Calculated properties

Task: estimate the PBEsol result for Fe3NiCo2 (space group Cmmm).
Answer: density 8.681 g/cm³, mean distance to the nearest neighbour 2.421 Å, lattice constant a 3.812 Å, lattice constant b 11.44 Å, lattice constant c 3.018 Å and mean distance from the Ni site to its 12 nearest neighbours 2.516 Å

Q: What does mBEEF give for HfTi2NbN4 (space group P3m1)?
A: The calculated band gap is 0.00 eV.